Simulation summary

TiSBr in Pmmn by r²SCAN+D4 -> share of sunlight that a flat surface absorbs 68 %
ScTiAs in P4/nmm by r²SCAN+rVV10 -> share of sunlight that a flat surface absorbs 51 %, transmittance of daylight through a film 10 nm thick 32 %, plasmonic quality −ε1/ε2 at 633 nm 0.00, reflectance at 633 nm 43 %
Cu2TiTe3 in C2/m, wavelength: 2500, thickness: 10 by r²SCAN+rVV10 -> share of sunlight that a flat surface absorbs 58 %, transmittance of daylight through a film 10 nm thick 31 %, width of the hyperbolic range of photon energy 0.00 eV, contrast of the reflectance between polarisations at 2500 nm 6 points
A15 Ti3Hg by r2SCAN meta-GGA -> share of sunlight that a flat surface absorbs 37 %, transmittance of daylight through a film 10 nm thick 25 %, plasmonic quality −ε1/ε2 at 633 nm 0.41, reflectance at 633 nm 64 %, mean ε2 of the transitions between bands from 800 to 2500 nm 57.6, mean absorption of a small sphere in water from 700 to 1350 nm 3.4 μm² per μm³
TiS5 in Cmcm by r²SCAN+D4 -> share of sunlight that a flat surface absorbs 61 %, plasmonic quality −ε1/ε2 at 633 nm 0.00, reflectance at 633 nm 37 %, contrast of the reflectance between polarisations at 633 nm 19 points
ZrMnPt6 in Fm-3m by r2SCAN meta-GGA -> share of sunlight that a flat surface absorbs 40 %, transmittance of daylight through a film 10 nm thick 12 %, plasmonic quality −ε1/ε2 at 633 nm 0.00, reflectance at 633 nm 58 %, mean ε2 of the transitions between bands from 800 to 2500 nm 34.7, mean absorption of a small sphere in water from 700 to 1350 nm 4.4 μm² per μm³
Heusler Ru2MnGa by r2SCAN meta-GGA -> share of sunlight that a flat surface absorbs 40 %, transmittance of daylight through a film 200 nm thick 0.00 %, plasmonic quality −ε1/ε2 at 555 nm 0.00, reflectance at 555 nm 57 %
B2 CoGa in Pm-3m by r2SCAN meta-GGA -> share of sunlight that a flat surface absorbs 48 %, transmittance of daylight through a film 10 nm thick 30 %, plasmonic quality −ε1/ε2 at 633 nm 0.00, reflectance at 633 nm 49 %, mean ε2 of the transitions between bands from 800 to 2500 nm 20.3, mean absorption of a small sphere in water from 700 to 1350 nm 6.6 μm² per μm³